Ca3Pd2Au2Ge4 (space group Immm, #71), 197Au Mössbauer parameters by r2SCAN meta-GGA -> Au quadrupole splitting 3.75 mm/s, principal component of the electric field gradient at the gold site 34.9 ×10²¹ V/m², Au-site field-gradient asymmetry parameter 0.30
Hf2Ir2Au (space group P4/mbm, #127), 193Ir Mössbauer parameters by r2SCAN meta-GGA -> Ir quadrupole splitting 1.43 mm/s, principal component of the electric field gradient at the iridium site 9.07 ×10²¹ V/m², Ir-site field-gradient asymmetry parameter 0.37
AuNb2Te4 (space group P3m1), 197Au Mössbauer spectrum by r2SCAN+rVV10 -> Au quadrupole splitting -1.84 mm/s, principal component of the electric field gradient at the gold site -17.4 ×10²¹ V/m², Au-site field-gradient asymmetry parameter 0.00
Rb5Au2Te (space group I4/mcm, #140), 197Au Mössbauer parameters by r2SCAN meta-GGA -> Au quadrupole splitting -1.62 mm/s, principal component of the electric field gradient at the gold site -14.5 ×10²¹ V/m², Au-site field-gradient asymmetry parameter 0.55
Zr3Ir2Au3 (space group P-62m, #189), 193Ir Mössbauer parameters by r2SCAN meta-GGA -> Ir quadrupole splitting 3.92 mm/s, principal component of the electric field gradient at the iridium site 25.4 ×10²¹ V/m², Ir-site field-gradient asymmetry parameter 0.00
Sc8IrIn2 (space group Immm), 193Ir Mössbauer spectrum by r2SCAN meta-GGA -> Ir quadrupole splitting -4.18 mm/s, principal component of the electric field gradient at the iridium site -25.0 ×10²¹ V/m², Ir-site field-gradient asymmetry parameter 0.72
CuRhIrS4 (space group Imma), 193Ir Mössbauer spectrum by r2SCAN meta-GGA -> Ir quadrupole splitting -2.15 mm/s, principal component of the electric field gradient at the iridium site -14.0 ×10²¹ V/m², Ir-site field-gradient asymmetry parameter 0.09
CaIrPtGe2 (space group I-4m2, #119), 193Ir Mössbauer parameters by r2SCAN meta-GGA -> Ir quadrupole splitting -1.36 mm/s, principal component of the electric field gradient at the iridium site -8.80 ×10²¹ V/m², Ir-site field-gradient asymmetry parameter 0.00